Relaxed structures from a DFT study of a free-standing 1.65 nm diameter [100] nanowire of NbAs (I41md); 42 atoms per repeat

They can include metastable forms, forms that only their symmetry keeps from distorting, and reference structures, such as a clean host or a free molecule. Many lattices were held, and may come from another functional.

A wire (21 As and 21 Nb atoms), relaxed in PBEsol:
42
Lattice="3.4692 0 0 0 27.8 0 0 -13.9 24.0755" pbc="T F F"
Nb 1.705 4.424 6.124
Nb 1.71 8.156 6.117
Nb 1.715 11.992 6.245
As 3.442 6.293 6.34
As 3.446 10.051 6.426
As 3.44 2.568 6.72
As 3.444 13.748 6.866
Nb 3.424 8.177 8.413
Nb 3.425 4.611 8.472
Nb 3.427 11.63 8.582
Nb 3.422 1.236 8.96
As 1.691 6.415 9.426
As 1.692 9.858 9.484
As 1.689 3.019 9.595
As 1.69 13.27 9.678
As 1.686 -0.524 9.798
Nb 3.424 6.442 11.407
Nb 3.425 9.843 11.433
Nb 3.423 3.059 11.517
Nb 3.424 13.309 11.569
Nb 3.421 -0.344 11.823
As 1.689 4.772 12.439
As 1.69 8.145 12.385
As 1.69 11.553 12.351
As 1.687 1.438 12.462
As 3.424 15.081 13.427
Nb 1.684 -0.361 14.109
Nb 1.689 13.317 14.14
Nb 1.687 6.469 14.377
Nb 1.689 9.893 14.385
Nb 1.686 3.037 14.499
As 3.423 8.168 15.315
As 3.423 11.719 15.342
As 3.419 1.104 15.411
As 3.421 4.801 15.38
Nb 1.684 2.109 17.13
Nb 1.689 10.885 17.108
Nb 1.686 4.893 17.332
Nb 1.688 8.121 17.272
As 3.422 6.527 18.439
As 3.423 9.763 18.627
As 3.419 3.233 18.662

A wire (21 As and 21 Nb atoms), relaxed in PBEsol:
42
Lattice="3.4692 0 0 0 27.8 0 0 -13.9 24.0755" pbc="T F F"
Nb 1.735 8.182 6.056
Nb 1.735 4.465 6.22
Nb 1.735 11.97 6.23
As 0 6.361 6.385
As 0 10.031 6.487
As 0 2.579 6.719
As 0 13.712 6.844
Nb 0 4.625 8.488
Nb 0 8.192 8.469
Nb 0 11.643 8.606
Nb 0 1.251 8.958
As 1.735 6.442 9.459
As 1.735 9.883 9.512
As 1.735 3.026 9.608
As 1.735 13.388 9.582
As 1.735 -0.52 9.778
Nb 0 6.456 11.434
Nb 0 3.07 11.525
Nb 0 9.873 11.467
Nb 0 13.372 11.562
Nb 0 -0.34 11.806
As 1.735 8.17 12.409
As 1.735 11.586 12.378
As 1.735 1.438 12.457
As 1.735 4.779 12.454
As 1.735 15.147 12.707
Nb 1.735 -0.368 14.093
Nb 1.735 13.234 14.226
Nb 1.735 6.48 14.394
Nb 1.735 9.902 14.423
Nb 1.735 3.031 14.498
As 0 1.087 15.399
As 0 4.796 15.378
As 0 8.16 15.353
As 0 11.712 15.439
Nb 1.735 2.075 17.124
Nb 1.735 10.784 17.165
Nb 1.735 4.848 17.331
Nb 1.735 8.052 17.312
As 0 6.46 18.482
As 0 3.187 18.664
As 0 9.682 18.704

A wire (21 As and 21 Nb atoms), relaxed in r2SCAN:
42
Lattice="3.4692 0 0 0 27.8 0 0 -13.9 24.0755" pbc="T F F"
Nb 1.697 8.169 6.033
Nb 1.695 4.378 6.07
Nb 1.698 12.047 6.108
As 3.43 6.284 6.251
As 3.432 10.088 6.354
As 3.43 2.518 6.659
As 3.431 13.795 6.703
Nb 3.427 4.583 8.417
Nb 3.426 8.2 8.359
Nb 3.427 11.739 8.513
Nb 3.426 1.193 8.928
As 1.692 6.422 9.392
As 1.692 9.927 9.434
As 1.692 2.994 9.581
As 1.691 -0.593 9.737
As 1.692 13.361 9.679
Nb 3.426 6.443 11.401
Nb 3.426 9.873 11.415
Nb 3.426 3.027 11.516
Nb 3.426 13.363 11.573
Nb 3.426 -0.403 11.806
As 1.691 8.158 12.402
As 1.691 11.578 12.37
As 1.692 1.395 12.483
As 1.691 4.76 12.46
As 3.424 15.147 13.447
Nb 1.69 -0.447 14.087
Nb 1.69 13.386 14.133
Nb 1.69 6.468 14.423
Nb 1.69 9.928 14.427
Nb 1.69 2.987 14.536
As 3.425 4.772 15.443
As 3.424 8.18 15.387
As 3.424 11.778 15.404
As 3.425 1.028 15.457
Nb 1.69 2.037 17.206
Nb 1.689 10.915 17.184
Nb 1.69 4.837 17.425
Nb 1.689 8.133 17.376
As 3.424 6.499 18.52
As 3.424 9.82 18.729
As 3.424 3.131 18.758

A wire (21 As and 21 Nb atoms, net moment 0.9 μB), relaxed in r2SCAN:
42
Lattice="3.4692 0 0 0 27.8 0 0 -13.9 24.0755" pbc="T F F"
Nb 1.694 8.178 5.963
Nb 1.693 4.402 6.085
Nb 1.694 12.02 6.098
As 3.428 6.316 6.268
As 3.428 10.058 6.39
As 3.428 2.539 6.651
As 3.428 13.762 6.684
Nb 3.426 4.597 8.419
Nb 3.427 8.201 8.388
Nb 3.426 11.72 8.512
Nb 3.426 1.201 8.916
As 1.692 6.435 9.401
As 1.692 9.909 9.443
As 1.692 2.995 9.578
As 1.692 -0.585 9.734
As 1.692 13.348 9.673
Nb 3.426 6.445 11.411
Nb 3.426 9.875 11.423
Nb 3.426 3.032 11.515
Nb 3.426 13.358 11.563
Nb 3.426 -0.403 11.796
As 1.692 8.161 12.41
As 1.692 11.581 12.374
As 1.692 1.394 12.477
As 1.692 4.761 12.464
As 3.426 15.142 13.442
Nb 1.691 -0.446 14.085
Nb 1.691 13.388 14.136
Nb 1.691 6.469 14.426
Nb 1.691 9.931 14.434
Nb 1.691 2.986 14.534
As 3.425 4.771 15.441
As 3.425 8.182 15.389
As 3.425 11.783 15.411
As 3.425 1.023 15.455
Nb 1.691 2.036 17.201
Nb 1.691 10.915 17.19
Nb 1.691 4.838 17.423
Nb 1.691 8.133 17.379
As 3.425 6.499 18.52
As 3.425 9.818 18.733
As 3.425 3.131 18.752
